DFT results

| Formula | Space group | System | Theory | Remark | Result | experiment |
|---|---|---|---|---|---|---|
| Sr4Zn | I4/mmm | +2.4% biaxial strain in the (100) plane | BEEF-vdW | - | volume per atom 47.2 Å³ per atom | - |
| 2H delafossite YCuO2 | - | (10-10)-plane biaxial strain: -1.2% | DFT (r2SCAN) | doubtful | hole eff. mass (directional harmonic avg.) 4.028 m0 | - |
| TaIr2 | #227 | with the lattice vectors of TaCo2 | vdW-DF-cx | - | density of states within about 0.2 eV of the Fermi energy 0.849 states/eV per atom | - |
| diantimony trioxide (Sb2O3) | #114 | - | hybrid DFT (HSE06) | - | computed E_gap 3.34 eV | Sb2O3 (senarmontite, Fd-3m): band gap = 4.2 eV |
| C6H2Cl2O4 | #14 | under biaxial strain of +2% in the (001) plane, other dimensions fixed | DD-r2SCANH | - | computed E_gap 3.58 eV | - |
| Rh3Zn2Bi | #164 | - | DFT (r2SCAN) | - | density of states within about 0.2 eV of the Fermi energy 0.492 states/eV per atom | - |
| HfFePd6 | P4/mmm | - | HSE03 | not the ground state | net magnetic moment μ 0.56 μ_B/atom | - |
| Zr5Zn2Al | #139 | - | DFT (r2SCAN) | - | density of states within about 0.2 eV of the Fermi energy 0.823 states/eV per atom; arithmetic mean of the Voigt and Reuss shear moduli 42.91 GPa; Hill Young's modulus E_H 113.1 GPa; elastic tensor component C11 151.9 GPa; elastic tensor component C12 70.56 GPa; elastic tensor component C13 91.25 GPa | - |